- EuTiAs2 (space group R-3m): r2SCAN meta-GGA bulk modulus 80 GPa